{"formula": "CF2CO* dissociation to CFCO* + F* at the (0001) surface of ruthenium", "xc": "harmonic transition-state theory on RPBE//rev-vdW-DF2", "log10 kf(200 °C) in s⁻¹": 8.9, "log10 kf(300 °C) in s⁻¹": 9.7, "log10 kf(400 °C) in s⁻¹": 10.2, "log10 of the site-normalized backward rate constant in s⁻¹ at unit coverages, 300 °C": 2.4, "log10 of the reactive sticking probability at 300 °C": 0.0}
{"formula": "decomposition of adsorbed Si(CH3)2(OH) to adsorbed Si(CH3)2 and adsorbed OH on the Mo(110) surface", "xc": "harmonic transition-state theory on optB88-vdW//rev-vdW-DF2", "remark": "the same calculation in rev-vdW-DF2 missed its lab check on barriers", "log10 kf(200 °C) in s⁻¹": 8.6, "log10 kf(300 °C) in s⁻¹": 9.5, "log10 kf(400 °C) in s⁻¹": 10.1, "log10 of the site-normalized backward rate constant in s⁻¹ at unit coverages, 300 °C": 7.5}
{"formula": "C2H4* dissociation to CH2CH* + H* at the (111) surface of rhodium", "xc": "harmonic transition-state theory on rev-vdW-DF2", "remark": "this method missed its lab check on barriers", "log10 kf(200 °C) in s⁻¹": 9.0, "log10 kf(300 °C) in s⁻¹": 9.5, "log10 kf(400 °C) in s⁻¹": 9.9, "log10 of the site-normalized backward rate constant in s⁻¹ at unit coverages, 300 °C": 8.2, "log10 of the reactive sticking probability at 300 °C": 0.0}